AgCuMnSiTe4 [I-4, no. 82]
functional: PET-OMat-S (machine-learned potential)
GH: 16.73 GPa
aggregate Young's modulus Y (VRH): 44.71 GPa
elastic tensor component C11: 59.83 GPa
elastic tensor component C12: 40.14 GPa
elastic tensor component C13: 37.61 GPa
elastic tensor component C33: 59.04 GPa

NaNb3O8 [C2/c, no. 15]
functional: MACE-MPA-0 (machine-learned potential)
GH: 48.57 GPa
aggregate Young's modulus Y (VRH): 123.5 GPa
Poisson's ratio (Voigt–Reuss–Hill average): 0.272
longitudinal wave velocity of the polycrystalline aggregate: 5.798 km/s
aggregate shear-wave velocity VS: 3.247 km/s
Debye temperature from elastic wave velocities: 458.7 K

ZrAu6Al [P4/mmm, no. 123]
functional: MACE-MPA-0 (machine-learned potential)
GH: 14.06 GPa
aggregate Young's modulus Y (VRH): 40.70 GPa
elastic tensor component C11: 139.4 GPa
elastic tensor component C12: 117.8 GPa
elastic tensor component C13: 122.5 GPa
elastic tensor component C33: 145.8 GPa

Ta2Mn [I4/mmm, no. 139]
functional: PET-OMat-S (machine-learned potential)
GH: 91.64 GPa
aggregate Young's modulus Y (VRH): 240.9 GPa
elastic tensor component C11: 358.7 GPa
elastic tensor component C12: 137.8 GPa
elastic tensor component C13: 160.3 GPa
elastic tensor component C33: 311.6 GPa

ScAgSe2 [P-42_1m, no. 113]
functional: PET-OMAD-S (machine-learned potential)
GH: 31.57 GPa
aggregate Young's modulus Y (VRH): 80.96 GPa
elastic tensor component C11: 100.5 GPa
elastic tensor component C12: 41.96 GPa
elastic tensor component C13: 49.73 GPa
elastic tensor component C33: 76.63 GPa

Zn4SnGeO8 [F-43m, no. 216]
functional: PET-MAD-S 1.6 (machine-learned potential)
GH: 57.88 GPa
aggregate Young's modulus Y (VRH): 156.2 GPa
elastic tensor component C11: 222.6 GPa
elastic tensor component C12: 148.1 GPa
elastic tensor component C44: 77.85 GPa
Poisson's ratio (Voigt–Reuss–Hill average): 0.349

CaLaNi [I4mm, no. 107]
functional: MACE-MPA-0 (machine-learned potential)
GH: 13.50 GPa
aggregate Young's modulus Y (VRH): 35.16 GPa
elastic tensor component C11: 66.22 GPa
elastic tensor component C12: 11.68 GPa
elastic tensor component C13: 14.89 GPa
elastic tensor component C33: 52.45 GPa

ZrPtCuAl [F-43m, no. 216]
functional: MACE-MPA-0 (machine-learned potential)
GH: 31.53 GPa
aggregate Young's modulus Y (VRH): 88.59 GPa
elastic tensor component C11: 175.2 GPa
elastic tensor component C12: 145.5 GPa
elastic tensor component C44: 51.90 GPa
Poisson's ratio (Voigt–Reuss–Hill average): 0.405